MgNiO3 [Pnma], (100) surface, 10.2 Å film
functional: HSE
calculated band gap: 1.19 eV

Sc2Rh4ZnSn(10-10) slab [R-3m], d_slab = 5.1 Å
functional: r²SCAN
calculated band gap: 0.00 eV

RuRh4(001) slab [I4/m], d_slab = 5.7 Å
functional: rVV10
calculated band gap: 0.00 eV

Sr4Mg5La(110) slab [P4/mmm], d_slab = 8.6 Å
functional: GGA-PBEsol
calculated band gap: 0.00 eV

LiCu8 [C2/m]
functional: GGA-PBEsol
calculated band gap: 0.00 eV

YMnPdSi2, (100) film, about 8 Å thick, with Cu for the outermost Mn
functional: HSE
calculated band gap: 0.00 eV

ZrSnS2Se2 [C2/m]
functional: rev-vdW-DF2
remark: doubtful: it relaxed to a cell whose proportions differ from the given one's by over 8%
calculated band gap: 0.00 eV

BaLaZn2Si2 [P-3m1]
functional: HSE
calculated band gap: 0.00 eV

orthorhombic PtSi [Pnma], (110) surface, 7.6 Å film
functional: r²SCAN+SOC
calculated band gap: 0.00 eV
measured: bulk PtSi (B31, Pnma): band gap = 0 eV (a metal, no gap)

HfCoNiGa [F-43m], (110) surface, 6.3 Å film
functional: HSE
calculated band gap: 0.00 eV

AsTe2 [P-3m1], (10-10) surface, 14.3 Å film
functional: HISS
calculated band gap: 0.00 eV

Na2Li2MgZnTe4 [Cm]
functional: mBJ
calculated band gap: 2.21 eV